Simulation summary

Crystal & Symmetry & System & Method & Remark & Result \\
\hline
Nb$_3$In & Pm$\bar{3}$n & r2SCAN-relaxed structure & LAK + Boltzmann transport with a constant relaxation time & the same calculation in r2SCAN missed its lab check on Hall coefficients for a constant mean free path; the lattice has imaginary phonons at 295 K in one or more functionals; the mean Hall coefficient's sign depends on the scattering that is assumed & initial slope dρ_H/dB of the ordinary Hall resistivity at 295 K (negative if electron-like) 0.992 ×10⁻¹⁰ m³/C \\
Zr$_5$AlSb$_3$ & P6$_3$/mcm & r2SCAN-relaxed structure & LAK + Boltzmann transport with a constant mean free path & the same calculation in r2SCAN missed its lab check & ordinary Hall coefficient for B ∥ a and ω$_{cτ}$ ≪ 1 at 295 K (R$_H$ < 0 for electrons) 6.87 ×10⁻¹⁰ m³/C; low-field ordinary R$_H$ (295 K, H ∥ c) -10.2 ×10⁻¹⁰ m³/C; directionally averaged low-field Hall coefficient R$_0$ at T = 295 K 1.19 ×10⁻¹⁰ m³/C \\
Li$_2$Ta$_3$N$_5$ & C2/m & r2SCAN-optimized geometry with lattice parameters b < c < a & r²SCAN + spin-orbit coupling + Boltzmann transport with a constant mean free path & the same calculation in r2SCAN missed its lab check; so anisotropic that a polycrystal's value can lie far from the mean & directionally averaged low-field Hall coefficient R$_0$ at T = 295 K -5.25 ×10⁻¹⁰ m³/C \\
CaMg$_2$ & P6$_3$/mmc & r2SCAN-relaxed structure & LAK + Boltzmann transport with a constant relaxation time & the same calculation in r2SCAN missed its lab check on Hall coefficients for a constant mean free path & ordinary Hall coefficient for B ∥ a and ω$_{cτ}$ ≪ 1 at 295 K (R$_H$ < 0 for electrons) 3.81 ×10⁻¹⁰ m³/C; low-field ordinary R$_H$ (295 K, H ∥ c) 1.89 ×10⁻¹⁰ m³/C; directionally averaged low-field Hall coefficient R$_0$ at T = 295 K 3.17 ×10⁻¹⁰ m³/C \\
YPt$_2$Si$_2$ & P4/nmm & r2SCAN-relaxed structure & HSE06 + Boltzmann transport with a constant relaxation time & the same calculation in r2SCAN missed its lab check on Hall coefficients for a constant mean free path & ordinary Hall coefficient for B ∥ a and ω$_{cτ}$ ≪ 1 at 295 K (R$_H$ < 0 for electrons) 1.78 ×10⁻¹⁰ m³/C; low-field ordinary R$_H$ (295 K, H ∥ c) 0.113 ×10⁻¹⁰ m³/C; directionally averaged low-field Hall coefficient R$_0$ at T = 295 K 1.22 ×10⁻¹⁰ m³/C \\
CaCdGe & P$\bar{6}$2m & r2SCAN-relaxed structure & r²SCAN + Boltzmann transport with a constant relaxation time & this method missed its lab check on Hall coefficients for a constant mean free path; its Fermi surface is small, so slight doping could change this greatly; a component's sign depends on the scattering that is assumed & ordinary Hall coefficient for B ∥ a and ω$_{cτ}$ ≪ 1 at 295 K (R$_H$ < 0 for electrons) -36.2 ×10⁻¹⁰ m³/C; low-field ordinary R$_H$ (295 K, H ∥ c) -104 ×10⁻¹⁰ m³/C; directionally averaged low-field Hall coefficient R$_0$ at T = 295 K -58.7 ×10⁻¹⁰ m³/C \\
bcc W & - & r2SCAN-relaxed structure & PBEsol + Boltzmann transport with a constant mean free path & the same calculation in r2SCAN missed its lab check; the mean Hall coefficient's sign depends on the scattering that is assumed & initial slope dρ_H/dB of the ordinary Hall resistivity at 295 K (negative if electron-like) -0.797 ×10⁻¹⁰ m³/C \\
Ba & Cmcm & r2SCAN cell and atomic positions, with b > c > a & r²SCAN + spin-orbit coupling + Boltzmann transport with a constant relaxation time & the same calculation in r2SCAN missed its lab check on Hall coefficients for a constant mean free path; the structure isn't fully relaxed; the lattice has imaginary phonons at 295 K in one or more functionals & ordinary Hall coefficient for B ∥ a and ω$_{cτ}$ ≪ 1 at 295 K (R$_H$ < 0 for electrons) 4.32 ×10⁻¹⁰ m³/C; ordinary Hall effect (OHE) coefficient in a weak b-axis magnetic field at 295 K (negative for electrons) 5.57 ×10⁻¹⁰ m³/C; low-field ordinary R$_H$ (295 K, H ∥ c) 36.7 ×10⁻¹⁰ m³/C; directionally averaged low-field Hall coefficient R$_0$ at T = 295 K 15.5 ×10⁻¹⁰ m³/C \\
NaCu$_4$S$_4$ & P$\bar{3}$m1 & r2SCAN-relaxed structure & HSE06 + Boltzmann transport with a constant relaxation time & the same calculation in r2SCAN missed its lab check on Hall coefficients for a constant mean free path; so anisotropic that a polycrystal's value can lie far from the mean; numerically unsure, as it hardly conducts in one direction & ordinary Hall coefficient for B ∥ a and ω$_{cτ}$ ≪ 1 at 295 K (R$_H$ < 0 for electrons) 13.8 ×10⁻¹⁰ m³/C; low-field ordinary R$_H$ (295 K, H ∥ c) 9.97 ×10⁻¹⁰ m³/C; directionally averaged low-field Hall coefficient R$_0$ at T = 295 K 12.5 ×10⁻¹⁰ m³/C \\
Mg2Rh & I4/mmm & - & PBEsol + Boltzmann transport with electron-phonon scattering & the same calculation in r2SCAN missed its lab check on Hall coefficients for a constant mean free path & ordinary Hall coefficient for B ∥ a and ω$_{cτ}$ ≪ 1 at 295 K (R$_H$ < 0 for electrons) 0.560 ×10⁻¹⁰ m³/C; low-field ordinary R$_H$ (295 K, H ∥ c) 2.72 ×10⁻¹⁰ m³/C; directionally averaged low-field Hall coefficient R$_0$ at T = 295 K 1.28 ×10⁻¹⁰ m³/C; phonon-limited Hall mobility at 295 K from direction-averaged transport coefficients 21 cm²/(V s) \\
Nb$_6$Zn$_7$ & R$\bar{3}$m & r2SCAN-relaxed structure & LAK + Boltzmann transport with a constant relaxation time & the same calculation in r2SCAN missed its lab check on Hall coefficients for a constant mean free path & ordinary Hall coefficient for B ∥ a and ω$_{cτ}$ ≪ 1 at 295 K (R$_H$ < 0 for electrons) 6.94 ×10⁻¹⁰ m³/C; low-field ordinary R$_H$ (295 K, H ∥ c) -24.7 ×10⁻¹⁰ m³/C; directionally averaged low-field Hall coefficient R$_0$ at T = 295 K -3.60 ×10⁻¹⁰ m³/C \\
L12 ScIr3 & Pm-3m & r2SCAN structure & r²SCAN + spin-orbit coupling + Boltzmann transport with a constant relaxation time & the same calculation in r2SCAN missed its lab check on Hall coefficients for a constant mean free path & initial slope dρ_H/dB of the ordinary Hall resistivity at 295 K (negative if electron-like) 1.13 ×10⁻¹⁰ m³/C \\
LaIr2Si2 & P4/nmm & r2SCAN structure & r²SCAN + spin-orbit coupling + Boltzmann transport with a constant relaxation time & the same calculation in r2SCAN missed its lab check on Hall coefficients for a constant mean free path; so anisotropic that a polycrystal's value can lie far from the mean & ordinary Hall coefficient for B ∥ a and ω$_{cτ}$ ≪ 1 at 295 K (R$_H$ < 0 for electrons) 4.95 ×10⁻¹⁰ m³/C; low-field ordinary R$_H$ (295 K, H ∥ c) -0.625 ×10⁻¹⁰ m³/C; directionally averaged low-field Hall coefficient R$_0$ at T = 295 K 3.09 ×10⁻¹⁰ m³/C \\
ZrNbP & Pnma & structure optimized with r2SCAN, axes chosen so that c > a > b & r²SCAN + spin-orbit coupling + Boltzmann transport with a constant relaxation time & the same calculation in r2SCAN missed its lab check on Hall coefficients for a constant mean free path & ordinary Hall coefficient for B ∥ a and ω$_{cτ}$ ≪ 1 at 295 K (R$_H$ < 0 for electrons) -2.75 ×10⁻¹⁰ m³/C; ordinary Hall effect (OHE) coefficient in a weak b-axis magnetic field at 295 K (negative for electrons) -7.86 ×10⁻¹⁰ m³/C; low-field ordinary R$_H$ (295 K, H ∥ c) -8.80 ×10⁻¹⁰ m³/C; directionally averaged low-field Hall coefficient R$_0$ at T = 295 K -6.47 ×10⁻¹⁰ m³/C \\
ZrIr & Cmcm & r2SCAN cell and atomic positions, with b > c > a & LAK + Boltzmann transport with a constant mean free path & the same calculation in r2SCAN missed its lab check; a component's sign depends on the scattering that is assumed; so anisotropic that a polycrystal's value can lie far from the mean & ordinary Hall coefficient for B ∥ a and ω$_{cτ}$ ≪ 1 at 295 K (R$_H$ < 0 for electrons) 11.1 ×10⁻¹⁰ m³/C; ordinary Hall effect (OHE) coefficient in a weak b-axis magnetic field at 295 K (negative for electrons) 1.37 ×10⁻¹⁰ m³/C; low-field ordinary R$_H$ (295 K, H ∥ c) 3.86 ×10⁻¹⁰ m³/C; directionally averaged low-field Hall coefficient R$_0$ at T = 295 K 5.44 ×10⁻¹⁰ m³/C \\
rock-salt ZrN & Fm-3m & - & PBEsol + Boltzmann transport with electron-phonon scattering & the same calculation in r2SCAN missed its lab check on Hall coefficients for a constant mean free path & initial slope dρ_H/dB of the ordinary Hall resistivity at 295 K (negative if electron-like) -1.34 ×10⁻¹⁰ m³/C; lattice-scattering-limited Hall mobility at 295 K 12 cm²/(V s) \\
6H-CaAlSi & P63/mmc & r2SCAN structure & PBEsol + Boltzmann transport with a constant mean free path & the same calculation in r2SCAN missed its lab check; the mean Hall coefficient's sign depends on the scattering that is assumed; so anisotropic that a polycrystal's value can lie far from the mean & ordinary Hall coefficient for B ∥ a and ω$_{cτ}$ ≪ 1 at 295 K (R$_H$ < 0 for electrons) 0.704 ×10⁻¹⁰ m³/C; low-field ordinary R$_H$ (295 K, H ∥ c) -1.15 ×10⁻¹⁰ m³/C; directionally averaged low-field Hall coefficient R$_0$ at T = 295 K 0.086 ×10⁻¹⁰ m³/C \\
inverse perovskite Sc$_3$AlC & - & r2SCAN-relaxed structure & r²SCAN + Boltzmann transport with a constant mean free path & this method missed its lab check; its Fermi surface is small, so slight doping could change this greatly & initial slope dρ_H/dB of the ordinary Hall resistivity at 295 K (negative if electron-like) -100 ×10⁻¹⁰ m³/C \\
Ca$_2$Ni$_{12}$As$_7$ & P$\bar{6}$ & r2SCAN-relaxed structure & r²SCAN + spin-orbit coupling + Boltzmann transport with a constant relaxation time & the same calculation in r2SCAN missed its lab check on Hall coefficients for a constant mean free path; the mean Hall coefficient's sign depends on the scattering that is assumed; so anisotropic that a polycrystal's value can lie far from the mean & ordinary Hall coefficient for B ∥ a and ω$_{cτ}$ ≪ 1 at 295 K (R$_H$ < 0 for electrons) 2.07 ×10⁻¹⁰ m³/C; low-field ordinary R$_H$ (295 K, H ∥ c) -3.33 ×10⁻¹⁰ m³/C; directionally averaged low-field Hall coefficient R$_0$ at T = 295 K 0.273 ×10⁻¹⁰ m³/C \\
BaAg2Sn2 & I4/mmm & r2SCAN structure & r²SCAN + spin-orbit coupling + Boltzmann transport with a constant relaxation time & the same calculation in r2SCAN missed its lab check on Hall coefficients for a constant mean free path & ordinary Hall coefficient for B ∥ a and ω$_{cτ}$ ≪ 1 at 295 K (R$_H$ < 0 for electrons) 2.20 ×10⁻¹⁰ m³/C; low-field ordinary R$_H$ (295 K, H ∥ c) -0.278 ×10⁻¹⁰ m³/C; directionally averaged low-field Hall coefficient R$_0$ at T = 295 K 1.37 ×10⁻¹⁰ m³/C \\
NaPd3Si2 & Imm2 & r2SCAN structure, axes c < a < b & r²SCAN + Boltzmann transport with a constant mean free path & this method missed its lab check & ordinary Hall coefficient for B ∥ a and ω$_{cτ}$ ≪ 1 at 295 K (R$_H$ < 0 for electrons) 1.83 ×10⁻¹⁰ m³/C; ordinary Hall effect (OHE) coefficient in a weak b-axis magnetic field at 295 K (negative for electrons) -11.1 ×10⁻¹⁰ m³/C; low-field ordinary R$_H$ (295 K, H ∥ c) -7.45 ×10⁻¹⁰ m³/C; directionally averaged low-field Hall coefficient R$_0$ at T = 295 K -5.58 ×10⁻¹⁰ m³/C \\
delta′-NbN & - & r2SCAN-relaxed structure & r²SCAN + spin-orbit coupling + Boltzmann transport with a constant mean free path & the same calculation in r2SCAN missed its lab check; a component's sign depends on the scattering that is assumed & ordinary Hall coefficient for B ∥ a and ω$_{cτ}$ ≪ 1 at 295 K (R$_H$ < 0 for electrons) 5.54 ×10⁻¹⁰ m³/C; low-field ordinary R$_H$ (295 K, H ∥ c) 3.39 ×10⁻¹⁰ m³/C; directionally averaged low-field Hall coefficient R$_0$ at T = 295 K 4.82 ×10⁻¹⁰ m³/C \\
Cu3Ti-type Cu$_3$Sn & - & r2SCAN cell and atomic positions, with b > c > a & HSE06 + Boltzmann transport with a constant relaxation time & the same calculation in r2SCAN missed its lab check on Hall coefficients for a constant mean free path & ordinary Hall coefficient for B ∥ a and ω$_{cτ}$ ≪ 1 at 295 K (R$_H$ < 0 for electrons) 0.356 ×10⁻¹⁰ m³/C; ordinary Hall effect (OHE) coefficient in a weak b-axis magnetic field at 295 K (negative for electrons) 0.623 ×10⁻¹⁰ m³/C; low-field ordinary R$_H$ (295 K, H ∥ c) 1.35 ×10⁻¹⁰ m³/C; directionally averaged low-field Hall coefficient R$_0$ at T = 295 K 0.777 ×10⁻¹⁰ m³/C \\
Cu3Au-type VIr$_3$ & - & - & RPBE + Boltzmann transport with electron-phonon scattering & the same calculation in r2SCAN missed its lab check on Hall coefficients for a constant mean free path & initial slope dρ_H/dB of the ordinary Hall resistivity at 295 K (negative if electron-like) 3.28 ×10⁻¹⁰ m³/C; lattice-scattering-limited Hall mobility at 295 K 26 cm²/(V s) \\
NbBe$_{12}$ & I4/mmm & r2SCAN-relaxed structure & r²SCAN + Boltzmann transport with a constant mean free path & this method missed its lab check & ordinary Hall coefficient for B ∥ a and ω$_{cτ}$ ≪ 1 at 295 K (R$_H$ < 0 for electrons) 3.02 ×10⁻¹⁰ m³/C; low-field ordinary R$_H$ (295 K, H ∥ c) 6.81 ×10⁻¹⁰ m³/C; directionally averaged low-field Hall coefficient R$_0$ at T = 295 K 4.29 ×10⁻¹⁰ m³/C \\
CaPtSi & P2$_1$3 & r2SCAN-relaxed structure & r²SCAN + spin-orbit coupling + Boltzmann transport with a constant mean free path & the same calculation in r2SCAN missed its lab check & initial slope dρ_H/dB of the ordinary Hall resistivity at 295 K (negative if electron-like) 8.88 ×10⁻¹⁰ m³/C \\
LaNiP & P6$_3$/mmc & r2SCAN-relaxed structure & r²SCAN + spin-orbit coupling + Boltzmann transport with a constant relaxation time & the same calculation in r2SCAN missed its lab check on Hall coefficients for a constant mean free path; so anisotropic that a polycrystal's value can lie far from the mean & ordinary Hall coefficient for B ∥ a and ω$_{cτ}$ ≪ 1 at 295 K (R$_H$ < 0 for electrons) 8.90 ×10⁻¹⁰ m³/C; low-field ordinary R$_H$ (295 K, H ∥ c) 10.5 ×10⁻¹⁰ m³/C; directionally averaged low-field Hall coefficient R$_0$ at T = 295 K 9.44 ×10⁻¹⁰ m³/C \\
LaRhIn$_5$ & P4/mmm & r2SCAN-relaxed structure & HSE06 + Boltzmann transport with a constant mean free path & the same calculation in r2SCAN missed its lab check & ordinary Hall coefficient for B ∥ a and ω$_{cτ}$ ≪ 1 at 295 K (R$_H$ < 0 for electrons) 4.01 ×10⁻¹⁰ m³/C; low-field ordinary R$_H$ (295 K, H ∥ c) -3.10 ×10⁻¹⁰ m³/C; directionally averaged low-field Hall coefficient R$_0$ at T = 295 K 1.64 ×10⁻¹⁰ m³/C \\
Y2Zn17 & R-3m & r2SCAN structure & r²SCAN + Boltzmann transport with a constant mean free path & this method missed its lab check; the mean Hall coefficient's sign depends on the scattering that is assumed; may not be converged; the bands' parts of the mean Hall coefficient nearly cancel, so unequal scattering could change even its sign & ordinary Hall coefficient for B ∥ a and ω$_{cτ}$ ≪ 1 at 295 K (R$_H$ < 0 for electrons) 0.659 ×10⁻¹⁰ m³/C; low-field ordinary R$_H$ (295 K, H ∥ c) 2.21 ×10⁻¹⁰ m³/C; directionally averaged low-field Hall coefficient R$_0$ at T = 295 K 1.18 ×10⁻¹⁰ m³/C \\
Ti3Pd5 & P4/mmm & r2SCAN structure & PBEsol + Boltzmann transport with a constant relaxation time & the same calculation in r2SCAN missed its lab check on Hall coefficients for a constant mean free path; the lattice has imaginary phonons at 295 K in one or more functionals; the mean Hall coefficient's sign depends on the scattering that is assumed; so anisotropic that a polycrystal's value can lie far from the mean & ordinary Hall coefficient for B ∥ a and ω$_{cτ}$ ≪ 1 at 295 K (R$_H$ < 0 for electrons) -3.04 ×10⁻¹⁰ m³/C; low-field ordinary R$_H$ (295 K, H ∥ c) 0.837 ×10⁻¹⁰ m³/C; directionally averaged low-field Hall coefficient R$_0$ at T = 295 K -1.75 ×10⁻¹⁰ m³/C \\
Lu$_3$Ru$_2$Ge$_3$ & Cmcm & r2SCAN-optimized geometry with lattice parameters a < b < c & r²SCAN + Boltzmann transport with a constant mean free path & this method missed its lab check; so anisotropic that a polycrystal's value can lie far from the mean & ordinary Hall coefficient for B ∥ a and ω$_{cτ}$ ≪ 1 at 295 K (R$_H$ < 0 for electrons) 4.39 ×10⁻¹⁰ m³/C; ordinary Hall effect (OHE) coefficient in a weak b-axis magnetic field at 295 K (negative for electrons) 7.48 ×10⁻¹⁰ m³/C; low-field ordinary R$_H$ (295 K, H ∥ c) 8.38 ×10⁻¹⁰ m³/C; directionally averaged low-field Hall coefficient R$_0$ at T = 295 K 6.75 ×10⁻¹⁰ m³/C \\
La$_7$Pt$_3$ & P6$_3$mc & r2SCAN-relaxed structure & r²SCAN + Boltzmann transport with a constant relaxation time & this method missed its lab check on Hall coefficients for a constant mean free path; the mean Hall coefficient's sign depends on the scattering that is assumed & ordinary Hall coefficient for B ∥ a and ω$_{cτ}$ ≪ 1 at 295 K (R$_H$ < 0 for electrons) 8.70 ×10⁻¹⁰ m³/C; low-field ordinary R$_H$ (295 K, H ∥ c) -8.47 ×10⁻¹⁰ m³/C; directionally averaged low-field Hall coefficient R$_0$ at T = 295 K 2.98 ×10⁻¹⁰ m³/C \\